Calculated properties

interface-adjacent H interstitial in the Al₂O₃/Al₀.₂₅Ga₀.₇₅N(0001) heterostructure, Ga-face (0001) Al₀.₂₅Ga₀.₇₅N/amorphous Al₂O₃ interface 1, 1.2 Å on the a-Al₂O₃ side, bonded to 1 O in charge state +1, to 1 Al in charge state -1 by HISS (remark: one site in one model; a metastable level in HSE06; the H stays a proton, with its electrons on the stack's own atoms; its depth differs with its charge; the same calculation in HSE06 missed its lab check) => transition level above valence band of Al0.25Ga0.75N (0/-1) 3.31 eV
N3≡Si• dangling bond near the Si₃N₄/Al₀.₂₅Ga₀.₇₅N polar-face interfaces, amorphous Si₃N₄ on Al₀.₂₅Ga₀.₇₅N(0001̄) (N face), interface no. 2, 5.1 Å from the interface into the Si₃N₄ by TASK (remark: one site in one model; the same calculation in HSE06 missed its lab check) => transition level above valence band of Al0.25Ga0.75N (+1/0) 1.45 eV